1. Cu2O6PbSr3 (space group P-1), P-1 configuration, 44% heteroatomic pairs: r2SCAN meta-GGA formation enthalpy -1.97 eV/atom